Simulation summary

Crystal & Space group & Theory & Remark & Highest-frequency Γ mode without LO–TO splitting [cm^-1] \\
\hline
Sc2CF2 & P-3m1 & HSE06+D3(BJ) & without LO-TO splitting & 688 \\
Zn2Sc3InO8 & R-3m & MACE-MPA-0 (machine-learned potential) & without LO-TO splitting & 592 \\